Calculated properties

Ni3RhGe3Sb [Pm]
functional: DFT (r2SCAN)
density: 8.68 g/cm³
energy above competing phases: 47 meV/atom
cohesive energy: 4.50 eV/atom
states at Fermi level: 0.39 per eV per atom

ThRh₂Si₂ [#139]
functional: DFT (r2SCAN)
density: 9.62 g/cm³
energy above competing phases: -66 meV/atom
cohesive energy: 6.37 eV/atom
states at Fermi level: 0.54 per eV per atom

LaCuSi [#194]
functional: DFT (r2SCAN)
density: 5.93 g/cm³
cohesive energy: 4.83 eV/atom
states at Fermi level: 0.29 per eV per atom

KMnO₂ [#11]
functional: r2SCAN+U
density: 3.53 g/cm³
energy above competing phases: -67 meV/atom

Ca₂Au₃Zn₁₄ [#160]
functional: DFT (r2SCAN)
density: 8.49 g/cm³
energy above competing phases: -3 meV/atom
cohesive energy: 2.15 eV/atom
states at Fermi level: 0.29 per eV per atom

NaSbSe₂ [#91]
functional: r2SCAN+rVV10
density: 4.78 g/cm³
cohesive energy: 3.08 eV/atom
expt.: NaSbSe2 (β, NaCl type, high-temperature modification, Fm-3m): density = 4.73 g/cm³ (X-ray density)

Zr₂MoO₄(PO₄)₂ [#60]
functional: r2SCAN+U
density: 3.29 g/cm³

Cs3Cu2Br5 [Cmcm]
functional: r2SCAN+rVV10
density: 4.34 g/cm³
energy above competing phases: 21 meV/atom
cohesive energy: 3.17 eV/atom

YAuSb₂ [#129]
functional: DFT (r2SCAN)
density: 9.06 g/cm³
energy above competing phases: 64 meV/atom
cohesive energy: 3.87 eV/atom
states at Fermi level: 0.30 per eV per atom

Rb₂MgF₄ [#227]
functional: DFT (r2SCAN)
density: 3.32 g/cm³
energy above competing phases: 169 meV/atom
cohesive energy: 4.16 eV/atom

LaNi₂Sn₂ [#139]
functional: DFT (r2SCAN)
density: 8.07 g/cm³
energy above competing phases: 41 meV/atom
cohesive energy: 4.49 eV/atom
states at Fermi level: 0.59 per eV per atom

KPdO(PO₄) [#12]
functional: r2SCAN+rVV10
density: 3.67 g/cm³
cohesive energy: 4.55 eV/atom